Simulation summary

When hexagonal WC (space group P-6m2) (+1.5% biaxial strain in the (11-20) plane, other dimensions held) is calculated with LDA, the mean density of states in a window of roughly ±0.2 eV centred on E$_F$ is 0.148 states/eV per atom, the elastic strain energy is 14.59 meV/atom and the average in-plane stress (σ$_{xx}$ + σ$_{yy}$)/2 (tensile > 0) is 15.09 GPa.
When TaAu5 (space group P4/mmm) (+1.5% uniaxial strain along [100], other dimensions held) is calculated with PBEsol, the mean density of states in a window of roughly ±0.2 eV centred on E$_F$ is 0.456 states/eV per atom, the elastic strain energy is 2.688 meV/atom and the uniaxial stress (+ tensile, − compressive) is 3.378 GPa.
When Pt3Si (space group C2/m) (+1.5% biaxial strain in the (001) plane) is calculated with HSE06, the mean density of states in a window of roughly ±0.2 eV centred on E$_F$ is 0.144 states/eV per atom.
We ran PBEsol on BaNi$_2$Ga$_5$ (space group No. 71) and found that its mean density of states in a window of roughly ±0.2 eV centred on E$_F$ is 0.328 states/eV per atom.